{"compound": "ordered In0.25Ga0.75Sb0.25As0.75", "space_group": "Amm2, orthorhombic", "method": "TASK", "theoretical smallest direct gap [eV]": 0.817}
{"compound": "CdAl4As4S", "space_group": "R3m", "system": "+0.5% biaxial strain in the (10-10) plane", "method": "DFT-r2SCAN", "theoretical smallest direct gap [eV]": 1.967}
{"compound": "Al5GaN6", "space_group": "P31m, trigonal", "method": "HSE06+BSE", "refractive index at 589 nm with excitons": 2.222}
{"compound": "InCoNiSc", "space_group": "F-43m, cubic", "method": "GAM", "elastic Debye temperature [K]": 414.9}
{"compound": "Sc2ZnGeN4", "space_group": "I-4, tetragonal", "method": "DFT-HSE06", "volume [Å³ per atom]": 12.9}
{"compound": "Hf2MnRh", "space_group": "P4/mmm", "system": "-0.8% uniaxial strain along [110]", "method": "DFT-r2SCAN", "remark": "without LO-TO splitting", "highest zone-center phonon frequency [cm⁻¹]": 247}
{"compound": "BiNi6V", "space_group": "P4/mmm, tetragonal", "system": "-3% equibiaxial strain in (001)", "method": "N12", "volume [Å³ per atom]": 11.9}
{"compound": "AuGa2InAs4", "space_group": "Pmm2, orthorhombic", "method": "DFT-r2SCAN", "formation energy [eV per atom]": -0.21}
{"compound": "MgBaB2O5", "space_group": "C2, monoclinic", "system": "+1% equibiaxial strain in (100)", "method": "DFT-HSE06", "theoretical band gap [eV]": 6.05}
{"compound": "MnSr2O2Cl2", "space_group": "I4/mmm, tetragonal", "system": "uniaxial strain ε = -0.8% along [001]", "method": "DFT-PBEsol", "net magnetic moment [μB per atom]": 0.60}
{"compound": "ordered Hg0.75Mg0.25S0.25Se0.75", "space_group": "Pm, monoclinic", "method": "TASK", "theoretical band gap [eV]": 0.90}
{"compound": "Ni7Mn", "space_group": "Fm-3m, cubic", "method": "DFT-PBEsol", "bulk modulus [GPa]": 218}